{"compound": "MnRuO3(SO4)", "space_group": "P-3, trigonal", "method": "HSE06+D3", "average volume per atom [A^3/atom]": 10.9}
{"compound": "ordered Zr0.5Ti0.5Mn2", "space_group": "R3m, rhombohedral", "system": "(0001) surface plane", "method": "r²SCAN", "specific surface energy [J/m2]": 2.04}
{"compound": "theta-Al2O3", "system": "NM calculation", "method": "r²SCAN", "theoretical electronic band gap [eV]": 5.55, "experiment": "Al2O3 (θ, C2/m): band gap = 7.4 eV"}
{"compound": "SnGeS3", "space_group": "P21/c", "method": "rev-vdW-DF2", "formation energy from the elements [eV per atom]": -0.43}